## amorphous InGaZnO4 cooled from the melt at 270 K/ps, O atom (bonded to 1 In and 2 Ga; 3.12 Å from the defect) at interstitial H (charge -1; as H on metal; nearest metals Ga at 1.5 Å, Zn at 2.5 Å, In at 2.6 Å, Zn at 2.9 Å and In at 3.3 Å)
r2SCAN meta-GGA results
remark: not checked against measurements; a learned potential made the glass; usually not the lowest form at this charge; without the cell's charged background, about 0.2 eV higher per unit of positive charge; with the core hole its sign may differ
ΔEB(O 1s, initial state) with respect to the pristine-film O average: 0.13 eV
initial-state contribution to the O 1s binding energy shift, referenced to the same atom with no defect present: 0.21 eV